First-principles data

According to r2SCAN+rVV10, SnTi2S5Se (Cm) has a mean nearest-neighbour (NN) distance of titanium for a coordination number of 6 of 2.457 angstrom. According to r2SCAN+D3(BJ), Zr2TiSnS6Se2 (Cm) has a mean nearest-neighbour (NN) distance of titanium for a coordination number of 6 of 2.526 angstrom and a mean nearest-neighbour (NN) distance of tin for a coordination number of 6 of 2.626 angstrom. According to DFT-r2SCAN, TiGeSi2O8 (Immm) has a mean nearest-neighbour (NN) distance of titanium for a coordination number of 6 of 1.926 angstrom.